First-principles data

WC run on Ti2SnBa3O9 [P4/mmm, #123], at a pressure of 8 GPa finished: computed Eg^dir = 2.023 eV
PBE0@PBE run on SnSrBr4 [P4/nmm, #129], at a pressure of 4 GPa finished: computed Eg^dir = 4.145 eV